DFT-r2SCAN predicts that K₃B₃O₄(OH)₄·2H₂O [Cmc2₁] has a hole effective mass along [001] of 8.7 m₀.
r2SCAN+rVV10 predicts that Rb₂CdSnCl₆ [R3̄] has an in-plane (ab) hole effective mass of 0.83 m₀ and a hole effective mass along [001] of 0.87 m₀.
DFT-r2SCAN gives Y₃FeAlS₇ [P6₃] an in-plane (ab) hole effective mass of 13 m₀ and a hole effective mass along [001] of 1.8 m₀.
r2SCAN+U predicts that KZnCrF₆ [P3̄1c] has an in-plane (ab) hole effective mass of 41 m₀.
r2SCAN+rVV10 predicts that C₅H₆AgClN₂O₄ [P1̄] has a hole effective mass m_h* at 12° to the [111] axis of 1.6 m₀, a hole effective mass m_h* at 14° from [100] of 9.9 m₀ and a hole effective mass m_h* at 10° to the [11̄1] axis of 24 m₀.
DFT-r2SCAN gives dimagnesium titanate [C2] an effective hole mass along a direction tilted 32° from the normal to the a–b plane of 6.7 m₀, a hole effective mass along [010] of 11 m₀ and a hole effective mass m_h* at 12° to the [101̄] axis of 12 m₀.
r2SCAN+rVV10 gives C15H10ClFO [P-1] an effective hole mass along a direction 15 degrees from the crystallographic b axis of 2.4 m₀, a m_h* (30° from a*) of 8.9 m₀ and a hole effective mass m_h* at 14° to the [11̄1] axis of 28 m₀.
r2SCAN+rVV10 gives FrMgBr₃ [P6₃/mmc] an in-plane (ab) hole effective mass of 1.6 m₀ and a hole effective mass along [001] of 2.1 m₀.
DFT-r2SCAN predicts that Bi3O4At [P4/mmm] has an in-plane (ab) hole effective mass of 0.39 m₀.
DFT-r2SCAN predicts that KVO2(SO4)·H2O [P212121] has a m_h* along a of 2.7 m₀.
r2SCAN+rVV10 gives Tl₂SrCeS₄ [P2/m] an effective hole mass along a direction tilted 2° from the normal to the a–b plane of 0.41 m₀, a hole effective mass along [010] of 0.76 m₀ and a hole effective mass m_h* at 2° from [100] of 1.6 m₀.
r2SCAN+U predicts that Sr₃CoTaO₇ [Aea2] has a hole effective mass along [010] of 0.62 m₀ and a m_h* along a of 0.63 m₀.